{"compound": "(110) L21 Ni2CuSb surface", "system": "10.4-Å-thick slab", "method": "BLYP", "surface formation energy [J m-2]": 0.65}
{"compound": "MnAl", "system": "(100) film, about 8 Å thick (on the ordered crystal's own axes), with Ga for the outermost Al", "method": "MS-PBEl", "work function φ [eV]": 4.56}
{"compound": "VB3", "space_group": "No. 12", "method": "r2SCAN", "lattice parameter a [Å]": 7.587, "b-axis lattice constant [Å]": 2.941, "unit-cell edge length c [Å]": 5.890}
{"compound": "Sr2Pd2Ga", "system": "(100) film, thickness: approx. 10 Å, indexing: ordered cell, substitution: Ba for outermost Sr", "method": "HSE06", "density of electronic states g(E) within roughly 0.2 eV on either side of the Fermi level [states/eV per atom]": 0.466}
{"compound": "(100) SrScPd2Al surface", "space_group": "No. 119", "system": "4.3-Å-thick slab", "method": "r²SCAN+D3(BJ)-ATM", "surface formation energy [J m-2]": 1.18}
{"compound": "TiCo2Ge", "space_group": "Fm-3m", "system": "(110) surface, 8.2 Å film", "method": "PBEsol", "average nearest-neighbor distance ⟨dNN⟩ [Å]": 2.409, "film thickness t from the outermost nuclear positions [Å]": 6.260, "shortest interatomic distance d_min [Å]": 2.323}
{"compound": "InGa5Al2As8", "space_group": "No. 160", "system": "Pb at the Al position (site 1 of 2), 1 out of 6", "method": "PBEsol", "remark": "doubtful: it relaxed to a cell whose proportions differ from the given one's by over 8%", "substitution energy E_sub [eV]": 1.85}
{"compound": "(100) D022 TaNi3 surface", "system": "7.2-Å-thick slab", "method": "PBEsol", "density of electronic states g(E) within roughly 0.2 eV on either side of the Fermi level [states/eV per atom]": 0.989}